Computed values

| compound | system | functional | remark | centroid of the second-lowest majority-spin W d band in the conduction band, measured from the valence band maximum [eV] | E_min − E_VBM of the second-lowest majority-spin W d level in the conduction band [eV] | top of the second-lowest majority-spin W d level in the conduction band above the valence band edge [eV] | occupation of the second-lowest W-d state within the conduction band (majority-spin channel) [%] | W character of the second-lowest majority-spin W d resonance in the conduction band [%] |
|---|---|---|---|---|---|---|---|---|
| rutile GeO2 (P42/mnm) with W at 6.25% of the Ge positions and a dopant density of 2.2 × 10²¹ /cm³ | periodic charge-neutral dopants, lattice of the undoped crystal from r2SCAN, site point group mmm, no spin-orbit coupling | r²SCAN | not checked against measurements; another form is close in energy, and other methods may prefer it; dopant states pin the Fermi level, so the carrier count is an estimate | 3.70 | 3.65 | 3.75 | 0.0 | 76 |